An F atom (bonded to B) of intact adsorbed BF3 on amorphous HfO2 surface with F at an areal density of 6.7 atoms/nm² (surface concentration Γ = 0.84 nm⁻²) was studied in r2SCAN ΔSCF on r2SCAN+rVV10 geometries (remark: not checked against measurements; one small patch, and a learned potential made the glass; the surface is metastable, as it has a lower form), where its F 1s BE shift (reference: F attached to B in BF3 vapor) equals -3.02 eV, its initial-state component of the F 1s binding energy shift with respect to F bound to B in gaseous BF3 equals -1.49 eV and its final-state effect on the F 1s core-electron binding energy shift from F bonded to B in gaseous BF3 equals -1.53 eV.